Simulation summary

According to transition-state theory on r²SCAN+rVV10, the reaction Si-H* + B2H6 → Si-B2H5* + H2 (ligand exchange on a hydrogen-ended surface) on 2×1-reconstructed Si(100) with each dimer atom terminated by one H (1.18 nm² cell) (remark: not checked against measurements; other bonds change too) has a log10 of the rate of crossing the barrier in s⁻¹ (from the gas at 1 Torr, per free site, 100 °C) of -13.1, a log10 of the rate of crossing the barrier in s⁻¹ (from the gas at 1 Torr, per free site, 200 °C) of -9.7, a log10 of the rate of crossing the barrier in s⁻¹ (from the gas at 1 Torr, per free site, 300 °C) of -7.5, a log10 of the rate of crossing the barrier in s⁻¹ (from the gas at 1 Torr, per free site, 400 °C) of -5.9, a log10 of the rate constant of crossing the barrier in s⁻¹ (from the adsorbed state, 100 °C) of -4.9 and a log10 of the rate constant of crossing the barrier in s⁻¹ (from the adsorbed state, 200 °C) of -1.3.